Calculated properties

At the r2SCAN meta-GGA level, Sc8CTe4S3 [R-3m, #166] shows a volume-normalised absorption cross-section of a small spherical particle in water over 400–700 nm of 16 μm²/μm³ and a volume-normalised absorption cross-section of a small spherical particle in water over 700–1350 nm of 9.4 μm²/μm³. At the r2SCAN meta-GGA level, CaMg3Ni [Cmmm, #65] shows a volume-normalised absorption cross-section of a small spherical particle in water over 400–700 nm of 21 μm²/μm³ and a volume-normalised absorption cross-section of a small spherical particle in water over 700–1350 nm of 5.1 μm²/μm³. At the r2SCAN meta-GGA level, Y4ScIr5 [P4/mmm, #123] shows a volume-normalised absorption cross-section of a small spherical particle in water over 400–700 nm of 24 μm²/μm³ and a volume-normalised absorption cross-section of a small spherical particle in water over 700–1350 nm of 4.2 μm²/μm³. At the r2SCAN meta-GGA level, Sr2Pd4InSi3 [P-4m2, #115] shows a volume-normalised absorption cross-section of a small spherical particle in water over 400–700 nm of 36 μm²/μm³ and a volume-normalised absorption cross-section of a small spherical particle in water over 700–1350 nm of 5.1 μm²/μm³. At the r2SCAN meta-GGA level, Fe3PdN [Pm-3m] shows a volume-normalised absorption cross-section of a small spherical particle in water over 400–700 nm of 13 μm²/μm³ and a volume-normalised absorption cross-section of a small spherical particle in water over 700–1350 nm of 5.8 μm²/μm³. At the r2SCAN meta-GGA level, La2InGa2 [P4/mbm] shows a volume-normalised absorption cross-section of a small spherical particle in water over 400–700 nm of 15 μm²/μm³ and a volume-normalised absorption cross-section of a small spherical particle in water over 700–1350 nm of 4.4 μm²/μm³. According to r2SCAN meta-GGA, AgAu2Cd4 [R-3m, #166] has a volume-normalised absorption cross-section of a small spherical particle in water over 400–700 nm of 20 μm²/μm³ and a volume-normalised absorption cross-section of a small spherical particle in water over 700–1350 nm of 1.5 μm²/μm³. At the r2SCAN meta-GGA level, ordered Ba0.25Sr0.75Pt2 [R3m, #160] shows a volume-normalised absorption cross-section of a small spherical particle in water over 400–700 nm of 21 μm²/μm³ and a volume-normalised absorption cross-section of a small spherical particle in water over 700–1350 nm of 5.1 μm²/μm³. According to r2SCAN meta-GGA, ZrIn [P4/mmm, #123] has a volume-normalised absorption cross-section of a small spherical particle in water over 400–700 nm of 14 μm²/μm³ and a volume-normalised absorption cross-section of a small spherical particle in water over 700–1350 nm of 6.8 μm²/μm³. According to r2SCAN meta-GGA, SrPdAl [Pnma, #62] has a volume-normalised absorption cross-section of a small spherical particle in water over 400–700 nm of 27 μm²/μm³ and a volume-normalised absorption cross-section of a small spherical particle in water over 700–1350 nm of 5.8 μm²/μm³. At the r2SCAN meta-GGA level, GdSi [Pnma, #62] shows a volume-normalised absorption cross-section of a small spherical particle in water over 400–700 nm of 13 μm²/μm³ and a volume-normalised absorption cross-section of a small spherical particle in water over 700–1350 nm of 5.8 μm²/μm³. According to r2SCAN meta-GGA, Rh7SnBi2Te2 [C2/m, #12] has a volume-normalised absorption cross-section of a small spherical particle in water over 400–700 nm of 14 μm²/μm³ and a volume-normalised absorption cross-section of a small spherical particle in water over 700–1350 nm of 3.8 μm²/μm³. At the r2SCAN meta-GGA level, MgNiRuGa [Pmmm, #47] shows a volume-normalised absorption cross-section of a small spherical particle in water over 400–700 nm of 20 μm²/μm³ and a volume-normalised absorption cross-section of a small spherical particle in water over 700–1350 nm of 6.0 μm²/μm³. According to r2SCAN meta-GGA, BaPd4Au8 [I4/mmm] has a volume-normalised absorption cross-section of a small spherical particle in water over 400–700 nm of 20 μm²/μm³ and a volume-normalised absorption cross-section of a small spherical particle in water over 700–1350 nm of 6.3 μm²/μm³. At the r2SCAN meta-GGA level, Pd8In2S [P4/mmm, #123] shows a volume-normalised absorption cross-section of a small spherical particle in water over 400–700 nm of 18 μm²/μm³ and a volume-normalised absorption cross-section of a small spherical particle in water over 700–1350 nm of 3.6 μm²/μm³. At the r2SCAN meta-GGA level, TaVMo [P4/nmm, #129] shows a volume-normalised absorption cross-section of a small spherical particle in water over 400–700 nm of 11 μm²/μm³ and a volume-normalised absorption cross-section of a small spherical particle in water over 700–1350 nm of 4.1 μm²/μm³.